Simulation summary

SiH(NMe2)3 adsorbed on 4H-SiC(0001), with one H on each top Si atom, non-dissociative adsorption, θ = 1.02 nm⁻² | r²SCAN+rVV10 | surface distortion energy 0.00 eV | E$_{def}$(adsorbate) 0.01 eV | E$_{int}$ between the deformed adsorbate and surface -0.45 eV | non-local van der Waals contribution to the adsorption energy -0.42 eV
WF6 adsorbed on Pt(111), with a quarter layer of O in fcc hollows (2×2), coverage 0.94 per nm², intact | r²SCAN+rVV10 | surface distortion energy 0.00 eV | E$_{def}$(adsorbate) 0.00 eV | E$_{int}$ between the deformed adsorbate and surface -0.46 eV | non-local van der Waals contribution to the adsorption energy -0.34 eV